dipolar dissociation (DD) channel e⁻ + SbClBr<sub>2</sub> → Br⁻ + [SbClBr]⁺ + e⁻ (gas phase) by PBE0-D3(BJ)//ωB97X-D3(BJ) (remark: not checked against measurements) -> minimum energy thermochemically required for the reaction at 0 K 7.75 eV
polar o-HfO<sub>2</sub> co-doped with cation-site Y (12.5%) and anion-site F (6.25%), stress-free, one quasi-random Hf28Y4O60F4 cell by DFT-r2SCAN (remark: not checked against measurements) -> calculated band-gap energy (counting any defect levels) 4.9 eV
the reaction 3 Ir(acac)(CO)2(g) + 10 SiH2I2(g) → Ir3Si5(s) + 3 CH3C(O)CHCCH2(g) + 5 SiI4(g) + 3/2 CO2(g) + 9/2 CO(g) + 10 H2(g) + 3/2 H2O(g), acac: acetylacetonate by optB88-vdW//rev-vdW-DF2 (remark: this method missed its lab check, putting depositions too far uphill) -> reaction energy from total electronic energies 2.96 eV, ΔG at 200 °C with each gas at 1 bar -5.05 eV, ΔG at 300 °C with each gas at 1 bar -6.52 eV, ΔG at 400 °C with each gas at 1 bar -8.01 eV
pristine (0001) facet of α-phase Al<sub>2</sub>O<sub>3</sub>, surface O atom (bonded to 2 Al, and to C of the adsorbate; 0.1 Å above the adsorbate-free surface's top heavy atom) beside intact adsorbed hexafluorobutadiene, coverage 0.73 per nm² by r2SCAN+rVV10 -> O-Al bond length (min) 1.88 angstrom, length of the longest oxygen–aluminum bond 1.98 angstrom, surface–adsorbate O–C bond length 1.41 angstrom
CrB-type VB (space group Cmcm), r2SCAN structure, axes c < a < b by DFT-PBEsol -> average carrier speed at the Fermi level 4.49 ×10⁵ m/s
gaseous 1,1-dimethylhydrazine (Me2NNH2), N atom (bonded to 2 H and N), isolated molecule by r2SCAN+rVV10 -> N-H bond length (min) 1.01 angstrom, length of the longest nitrogen–hydrogen bond 1.03 angstrom, nitrogen–nitrogen bond length 1.43 angstrom
Al3Sc (space group Pm-3m), free-standing 1.02 nm thick (100) film, 5 atomic layers, both faces Al-terminated, 300 K, current along [011] by DFT-r2SCAN (remark: not checked against measurements) -> Sharvin conductance per width G<sub>Sh</sub>/W at a Fermi-level offset of -0.2 eV 6.26 G₀/nm, Sharvin conductance per width G<sub>Sh</sub>/W at a Fermi-level offset of -0.1 eV 6.06 G₀/nm, Sharvin conductance per width G<sub>Sh</sub>/W at a Fermi-level offset of +0.1 eV 8.00 G₀/nm, Sharvin conductance per width G<sub>Sh</sub>/W at a Fermi-level offset of +0.2 eV 8.85 G₀/nm
gas-phase reaction CoCp2 + Si(OH)(NH2)3 → Co(OSi(NH2)3)Cp + CpH, second reactant: a molecular model of a silanol on nitride; surface modeled: silicon nitride by PW6B95-D3(BJ)//ωB97X-D3(BJ) (remark: not checked against measurements; another of the model's groups binds in the highest saddle, which may lie too low; part of the path wasn't followed, so the barrier may be higher) -> enthalpy of activation at 298 K (doublet pathway, from separated reactants) 96.6 kJ/mol
methylated amorphous SiO2 (a model of SiOCH), with 2.8 Si-CH3 and 1.4 OH per nm², reaction BuCCH → C6H9* + H* (by C-H scission, opening one of the surface's Si-O bonds; BuCCH = 1-hexyne), 1.45 nm² cell, gas at 10 Pa by transition-state theory on rev-vdW-DF2//r2SCAN+rVV10 (remark: this method missed its lab check on sticking probabilities; one patch of a glass that a learned potential made; the slab may have a lower form; with estimated vibrations) -> base-10 logarithm of the unimolecular rate constant from the adsorbed state in s⁻¹ at 250 °C -9.4
a-HfO<sub>2</sub> between two Ti<sub>3</sub>AlC(001) contacts, Hf atom (bonded to 5 O at 2.05 to 2.15 Å; 2.2 Å from the defect's centre; 2.8 Å into the amorphous HfO2 from the electrode's outer plane) at an O vacancy (1.8 Å into the amorphous HfO2 from the electrode's outer plane) in a stack by PBEsol ΔSCF on r2SCAN geometries (remark: atoms' shifts narrowly missed their lab check; one small model of the interface; the stack's own moments are left out; without the defect, a final state screened by an electron from the metal, up to 1 eV under the poorly screened one; a final state screened by an electron from the metal, up to 1 eV under the poorly screened one; the frozen core made Hf's shifts 21% too large in test molecules) -> Hf 4f binding energy shift with respect to the same atom without the defect -0.26 eV, initial-state Hf 4f binding energy shift relative to the same atom in the defect-free structure 0.09 eV, screening part of the defect-induced Hf 4f core-level shift (same atom, with vs. without the defect) -0.35 eV
H-passivated Si(100)-2×1 with each dimer atom bonded to one H, reaction Si-H* + Hf(NMe2)4 → Si-NMe2* + HfH(NMe2)3 (Hf(NMe2)4 = tetrakis(dimethylamido)hafnium) at a full inhibitor layer of butylphosphonic acid (bound by BuPO3H2 + H* → PC4H10O3* + H2; 5.1 per nm²), 1.18 nm² cell, gas at 10 Pa by transition-state theory on optB88-vdW//r2SCAN+rVV10 (remark: not checked against measurements; a surface atom is drawn up, over an unknown barrier; from a constrained structure, not a true saddle; other bonds change too; with estimated vibrations) -> base-10 logarithm of the unimolecular rate constant from the adsorbed state in s⁻¹ at 250 °C -44.5
4H-CSi (space group P6<sub>3</sub>mc), vacancy–vacancy defect pair (V<sub>C</sub>–V<sub>Si</sub>), 4H polytype, charge -3, spin 1/2, on the hexagonal site of C and the quasi-cubic site of Si, about Cs symmetry, nucleus: Si with 3 C at 1.87 to 1.90 Å, with the most spin by DD-PBE0 on HSE06 geometries (remark: the isotropic part lacks core polarization) -> isotropic HFCC of ²⁹Si -394 MHz, ²⁹Si dipolar hyperfine coupling T (A∥ = a<sub>iso</sub> + 2T) -47.6 MHz
interstitial O at the asymmetric 35.4° grain boundary (1 -4 1)/(-11 -4 5) (Σ27) in bcc Mo, site ranked 46 of 87 from the most stable by a learned potential, 0.79 solute atoms per nm² by LAK + Landauer transport (remark: the same calculation in r2SCAN missed its lab check on pure metals' clean boundaries; the solute changed the boundary's structure) -> ΔRA relative to the clean boundary 0.057 fΩ m², resistance-area product 1.05 fΩ m², mean electron reflection probability for incidence from the (1 -4 1) grain 55.7 %, mean electron reflection probability for incidence from the (-11 -4 5) grain 54.9 %, conductance per area from the Landauer formula 0.5252 ×10¹⁵ S/m²
an extra K atom in amorphous TiSi2O6, charge +1, Fermi level at mid-gap, mean over cells' lowest sites by DD-PBE0 on r2SCAN geometries (remark: not checked against measurements; a learned potential made the glass) -> formation energy with μ_K set to the energy of an isolated K atom -4.54 eV
reaction Ru(dmbd)(CO)3* → Ru(CH3C(CH)C(CH2)CH3)(CO)3* + H* on Ru(0001) precovered with 7.5 H per nm², 1.59 nm² cell, dmbd: 2,3-dimethylbutadiene by harmonic transition-state theory on RPBE//rev-vdW-DF2 (remark: a ligand is bound by another atom than usual; DFT didn't follow the whole path; may be too fast, as any rise to the separated fragments isn't counted) -> log10 k<sub>fwd</sub> (s⁻¹) at 200 °C 7.5, log10 k<sub>fwd</sub> (s⁻¹) at 300 °C 8.6, log10 k<sub>fwd</sub> (s⁻¹) at 400 °C 9.4
gas-phase reaction Ag(hfac) → Ag + hfac, hfac: hexafluoroacetylacetonato by PBE0-D3(BJ) -> d<sub>reactant</sub>(Ag-O), leaving ligand 2.201 angstrom, overall Wiberg-Mayer bond order between the leaving ligand and the rest of the complex 0.43, Q<sub>Bader</sub>(L), L = leaving ligand, reactant geometry -0.75 e, D<sub>e</sub> to unrelaxed fragments 307 kJ/mol